DFT results

1. a-InGaZnO4 (cooling rate 270 K/ps), Ga atom (with a share of the trapped electrons; neighbours O at 1.86, 1.95 and 1.98 Å; nearest metal Ga at 2.45 Å; 1.48 Å from the defect) at an O vacancy (charge 0; the missing O was bonded to 1 In and 2 Ga; nearest metals Ga at 1.4 Å, Ga at 1.5 Å, In at 2.3 Å, In at 3.3 Å and In at 3.7 Å): r²SCAN (remark: not checked against measurements; a learned potential made the glass; includes a lasting rearrangement of the glass; with the core hole its sign may differ) initial-state Ga 1s binding-energy shift (relative to its element's mean in the defect-free film) 0.49 eV, initial-state Ga 1s binding-energy shift (relative to the same atom without the defect) 0.78 eV